{"compound": "gaseous CrO2H(NMe2)", "system": "name: (dimethylamido)hydridodioxochromium", "method": "binary-encounter-Bethe (BEB) theory on Hartree-Fock orbitals with an ωB97M-V threshold", "remark": "not checked against measurements; its ionization threshold is unsure", "total electron ionization cross section at 10 eV [Å²]": 0.000674, "total electron ionization cross section at 12 eV [Å²]": 0.205, "total electron ionization cross section at 15 eV [Å²]": 0.785, "total electron ionization cross section at 20 eV [Å²]": 3.12, "total electron ionization cross section at 30 eV [Å²]": 7.24, "total electron ionization cross section at 50 eV [Å²]": 11.2}
{"compound": "InGaZnO4", "system": "recoiling O atom, layered, Ga/Zn-ordered structure, axes b < a < c, bonded to 1 Ga and 3 In, 182-atom cell at 0 K, kicked along [1 -0.25 -0.31], 65° from pointing at a bonded neighbour, on a line that passes 0.7 Å from the O atom 4.5 Å ahead, one trajectory after a recoil of 13.1 eV", "method": "r2SCAN molecular dynamics", "remark": "may be off, as a trajectory didn't conserve energy well", "kinetic energy of the primary knock-on atom at 28.23 fs [eV]": 2.44, "kinetic energy of the primary knock-on atom at 42.92 fs [eV]": 0.52, "kinetic energy of the primary knock-on atom at 63.68 fs [eV]": 0.68, "kinetic energy of the primary knock-on atom at 92.76 fs [eV]": 0.10, "kinetic energy of the primary knock-on atom at 139.69 fs [eV]": 0.09, "kinetic energy of the primary knock-on atom at 207.63 fs [eV]": 0.17}
{"compound": "TaN", "space_group": "P-6m2", "system": "cleavage along a (10-10) plane doped with Mo at Ta sites, WC-type structure, 2.95 Mo per nm² or 1 per 4 primitive cells of the plane, neutral cell, cut between atomic planes 1.70 Å apart, with N outermost on one side and Ta on the other, with Mo in the crystal before cleaving", "method": "r2SCAN", "remark": "r2SCAN probably overstates the clean faces' magnetism", "Mo Bader charge [e]": 1.12, "minimum Mo-N distance [Å]": 2.225, "out-of-plane expansion at the sheet [Å]": -0.02}
{"compound": "a-SiO2 terminated by OH at an areal density of 4.1 nm⁻²", "system": "band of the bend of OH bonded to Si (mixed with the rock of CH3 bonded to C; rock of CH3 bonded to N; the highest in wavenumber of 3 such; 2 modes per cell) at the reacting site before the step (O)2Hf(NEtMe)2* + H2O → (O)2Hf(NEtMe)(OH)* + HNEtMe (earlier: Hf(NEtMe)4 binds at O-H and loses NEtMe as HNEtMe, then the grafted group loses NEtMe as HNEtMe to another O-H), simulation cell of 1.5 nm²", "method": "r2SCAN+rVV10", "remark": "such values missed their lab check in r2SCAN+rVV10; one small patch, and a learned potential made the glass", "ω_harm (intensity-weighted mean) [cm-1]": 1082}
{"compound": "amorphous oxide with a metal composition of In:Ga:Zn = 1:1:4", "system": "Zn atom (bonded to 4 O and 1 H; to 4 O without the defect; 1.79 Å from the defect) at an O vacancy with one H 4.2 Å away (charge -1; as H on metal; the missing O was bonded to 1 In and 3 Zn; the metals nearest to the vacant site are Ga at 1.5 Å, In at 1.8 Å, Zn at 2.5 Å, Zn at 2.6 Å and Zn at 3.3 Å)", "method": "r2SCAN", "remark": "such values missed their lab check; a learned potential made the glass; metals trap two of the electrons, and in HSE06 such forms are almost never as stable as charge +1", "⁶⁷Zn quadrupole coupling constant (C_Q) [MHz]": 13.4, "ηQ": 0.84}
{"compound": "1T-HfS2", "system": "substitutional C on the Hf site", "method": "HSE06", "nearest-neighbour C–S distance, charge state +2 [Å]": 1.72, "displacement of C from the lattice site in charge state +2 [Å]": 1.42, "nearest-neighbour C–S distance, charge state 0 [Å]": 1.72, "displacement of C from the lattice site in charge state 0 [Å]": 1.26, "nearest-neighbour C–S distance, charge state -2 [Å]": 1.79, "displacement of C from the lattice site in charge state -2 [Å]": 1.53}
{"compound": "interstitial H in amorphous Sn-Zn oxide (Sn:Zn = 1:2)", "system": "154-atom sample no. 3", "method": "DD-PBE0 + transition-state theory with r2SCAN prefactors", "remark": "a learned potential made the glass; the activation energy is too high, to judge by measurements on In-Ga-Zn oxides", "Arrhenius activation energy of the defect diffusivity (q = +1, 100–400 °C) [eV]": 1.19, "common logarithm of the pre-exponential diffusion constant D₀ in cm² s⁻¹, charge state +1, 100 to 400 °C": -1.5}
{"compound": "phosphorus at the Σ9 (114)[1-10] symmetric tilt grain boundary in fcc copper", "system": "solute on the Cu site 3.0 Å away from the interface plane, boundary area of 1.08 nm² per solute atom", "method": "r2SCAN", "remark": "this method missed its lab check", "solute segregation energy, referenced to a substitutional site in bulk Cu (negative values favour segregation) [eV]": -0.20}
{"compound": "amorphous GeSe", "system": "reaction Ge-Ge + H2 → Ge-H + H-Ge of one molecule with one Ge-Ge bond, at one 2.72 Å bond picked as typical, with the attacked Ge bonded to 2 Se and 1 Ge, and the leaving Ge to 2 Se and 2 Ge at angles of 114°, 115° and 127° to the bond", "method": "r2SCAN+rVV10", "remark": "a learned potential made the glass", "zero-point vibrational energy correction for the pre-reactive complex with respect to the separated molecule and glass [eV]": 0.09, "change in zero-point energy from the isolated gas molecule and empty glass to the transition state [eV]": 0.04, "ZPE correction to the reaction energy (from the gas-phase molecule and pristine glass) [eV]": 0.10}
{"compound": "Al", "space_group": "Fm-3m", "system": "pair of substitutional Cu and Ti atoms on the Al sublattice, 108-site supercell, pair separation 2.91 Å, lattice-site separation 2.82 Å, 4 common host neighbors", "method": "RPBE on rescaled r2SCAN geometries", "remark": "the same calculation in r2SCAN missed its lab check on indium's pairs in Cu and Ag; may not be converged with the k-mesh", "binding energy (positive for attraction) [eV]": -0.058}
{"compound": "amorphous gallium zinc oxide with an atomic Ga:Zn ratio of 1:2", "system": "Ga atom (bonded to 4 O; to 5 O without the defect; 2.11 Å from the defect) at an O vacancy (charge +2; the missing O was bonded to 1 Ga and 3 Zn; nearest metals Ga at 2.1 Å, Zn at 2.4 Å, Zn at 2.4 Å, Zn at 2.6 Å and Zn at 3.3 Å)", "method": "r2SCAN", "remark": "not checked against measurements; a learned potential made the glass; includes a lasting rearrangement of the glass; without the cell's charged background, about 0.2 eV higher per unit of positive charge; with the core hole its sign may differ", "Ga 1s binding energy shift in the initial-state approximation, relative to the Ga mean in the pristine film [eV]": 0.35, "Ga 1s binding energy shift without final-state effects, relative to the same atom in the absence of the defect [eV]": -0.09}
{"compound": "baddeleyite (ZrO2)", "system": "substitutional La on the Zr site next to substitutional Ta on the Zr site, charge -1, spin 1/2, about C1 symmetry, nucleus: La with 7 O at 2.27 to 2.46 Å, part of the defect, 3.38 Å from the atom with the most spin", "method": "PBEsol on HSE06 geometries", "remark": "hardly checked against measurements for such a metal; the isotropic part lacks core polarization", "isotropic part of the ¹³⁹La hyperfine tensor [MHz]": -0.84, "anisotropic ¹³⁹La hyperfine coupling constant b (A∥ = a + 2b) [MHz]": 0.65}
{"compound": "baddeleyite-type HfO2", "system": "substitutional Ba on the Hf site next to substitutional F on the O site, charge -1, on the O site with 3 Hf at 2.04 to 2.14 Å, atom: F with 2 Hf at 2.05 to 2.19 Å, 2 O at 2.39 to 2.56 Å and 1 Ba at 2.42 Å, part of the defect", "method": "r2SCAN ΔSCF", "remark": "such values missed their lab check, which had only other elements", "F 1s binding energy minus that of fluorine substituting for oxygen in charge state +1 [eV]": -0.78, "initial-state component of the F 1s XPS chemical shift, referenced to fluorine substituting for oxygen in the +1 charge state [eV]": -0.83, "F 1s XPS shift due to final-state effects (referenced to fluorine substituting for oxygen in the +1 charge state) [eV]": 0.05}
{"compound": "amorphous oxide with a metal composition of In:Ga:Zn = 1:3:2", "system": "O atom (bonded to 2 Ga and 2 Zn; 2.72 Å from the defect) at an O vacancy (charge +2; the missing O was bonded to 3 Ga and 1 Zn; nearest metals Ga at 2.1 Å, Ga at 2.3 Å, Ga at 2.3 Å, Zn at 2.4 Å and Ga at 3.0 Å)", "method": "r2SCAN", "remark": "such values missed their lab check; a learned potential made the glass", "C_Q (e²qQ/h) of ¹⁷O [MHz]": 2.72, "ηQ": 0.87}
{"compound": "the aqueous cleavage of the Si-C bond of SiF3-C≡CH (a cluster model of a low-k film, as made or after a plasma) by OH⁻", "system": "3 further explicit waters, etchant at 1 mol/L, associative path", "method": "DLPNO-CCSD(T)/CBS//B3LYP-D4 plus ωB97M-V/SMD solvation", "remark": "this method missed its lab check; no saddle was found, so a constrained structure stands in for it", "ΔG at 25 °C from the separated reactants to the first transition state (Si–O bond formation with hydrogen transfer) [kJ/mol]": 36.0}
{"compound": "aqueous cleavage of the Si-O bond of SiF3-OAl(OH)3⁻ (a cluster model of a silicate of Al) by water (helped by H3PO4)", "system": "3 additional explicit water molecules, 1 M etchant, associative mechanism", "method": "PBE0-D3(BJ)/SMD//B3LYP-D4", "remark": "this method missed its lab check; includes the metal's uptake of water; the metal may hold too few waters; forms with a further bridge, which can be much lower, were left out", "free energy of the pre-reaction complex with respect to the isolated reactants at 25 °C [kJ/mol]": -11.2, "ΔG at 25 °C from the separated reactants to the first transition state (Si–O bond formation with hydrogen transfer) [kJ/mol]": 30.9, "ΔG of the first intermediate (adduct) vs. separated reactants at 25 °C [kJ/mol]": 6.7, "Gibbs free energy of TS2 (2 H transfers) relative to the separated reactants at 25 °C [kJ/mol]": 9.0, "ΔG of the second intermediate vs. separated reactants (adduct, 25 °C) [kJ/mol]": -7.9, "Gibbs energy ΔG of transition state 3 (silicon–oxygen bond formation) at 25 °C with respect to the reactants at infinite separation [kJ/mol]": 26.3}
{"compound": "NH3-assisted hydrolysis of the Si–Ge bond in the SiGe cluster model Si(GeH3)2(OH)-GeH3 in aqueous solution", "system": "with 3 extra water molecules treated explicitly, 1 mol L⁻¹ etchant, direct pathway involving no adduct", "method": "PBE0-D3(BJ)/SMD//B3LYP-D4", "remark": "this method missed its lab check; ωB97M-V's barriers for Ge and SiGe are far above those from measured etch rates", "Gibbs energy of activation at 25 °C taken as the largest increase from the reactants or any preceding minimum [kJ/mol]": 53.3, "log₁₀(k_TST/s⁻¹) per bond (25 °C, [etchant] = 1 M)": 3.5}
{"compound": "GeO2 in non-crystalline form", "system": "reaction Ge-O + HBr → Ge-Br + H-O of one molecule with one Ge-O bond, reacted configuration for one typical 1.76 Å bond, starting first shell of attacked Ge: 4 O, of departing O: 2 Ge, starting angle at O 116°", "method": "r2SCAN+rVV10", "remark": "a learned potential made the glass; the attacked bond doesn't fully break", "q_Bader(attacked Ge) [e]": 2.33, "AIM charge on the departing oxygen atom [e]": -1.27, "Bader charge on the Br atom of the molecule [e]": -0.46, "net Bader charge on the transferring H [e]": 0.68}
{"compound": "an O vacancy near the interface of amorphous Al2O3 on monolayer WSe2", "system": "5.8 Å into the amorphous Al2O3 from interface 1, at a site bonded to 4 Al", "method": "HSE06+D3(BJ)", "remark": "one site in one model; one charge is only metastable; the glass itself may hold the carrier; an unsure charge correction; a lower structure may be missing; this method missed its lab check", "trap level Et(+2/+1) measured from EV of the WSe2 monolayer [eV]": 2.69, "E_CBM(monolayer WSe2) − ε(+2/+1) [eV]": -0.94, "ε(+2/+1) − E_VBM, a-Al2O3 [eV]": 5.00, "E_CBM(a-Al2O3) − ε(+2/+1) [eV]": 0.44}
{"compound": "MgO", "system": "substitutional Ga on the Mg site, spin state with total moment 0 μB for defect charge +1 and 1 μB for defect charge 0", "method": "HSE06", "remark": "one charge is never the lowest (negative U)", "ΔQ (+1/0) [amu^½ Å]": 1.60, "maximum atomic displacement between charge states +1 and 0 [Å]": 0.16}
{"compound": "NbSi2", "space_group": "P6222", "system": "Mn diffusing by the vacancy mechanism, substitutional on the Nb site, paired with V_Nb", "method": "RPBE on r2SCAN geometries", "Mn magnetic moment in the lowest-energy configuration [Bohr magnetons]": 0.36}
{"compound": "TiSi", "space_group": "Pnma", "system": "I migration by the interstitial mechanism, at rest I takes a site of Si and pushes that atom out, at the highest saddle for diffusion along [100], I next to 6 Ti and 3 Si, host Si/Ti displaced off the lattice sites", "method": "r2SCAN", "remark": "rough, from a coarse k-mesh", "trace of the relaxation volume tensor [Å3]": 38.4}
{"compound": "oxygen-doped wurtzite AlN (6.25% of the anion sites) with 2.08% compensating cation vacancies", "system": "(0001) film at -2% biaxial strain, Al47N45O3 cell, uniform polarization reversal through the layered hexagonal structure", "method": "PBEsol", "remark": "the same calculation in r2SCAN+rVV10 missed its lab check; real films switch at far lower fields", "intrinsic coercive field from max. dE/dP along the path, forward switching [MV/cm]": 43.1, "intrinsic coercive field from max. dE/dP along the path, backward switching [MV/cm]": 43.1}
{"compound": "heavily doped InSb (F-43m) with 6.25% substitution of In by Ge ([Ge] = 9.0×10²⁰ cm⁻³)", "system": "neutral dopant superlattice, r2SCAN+rVV10 cell parameters of the undoped host", "method": "r2SCAN", "remark": "not checked against measurements", "difference in Fermi level depth in the conduction band (with SOC minus without, undoped host, rigid bands, equal electron count) [eV]": -0.127}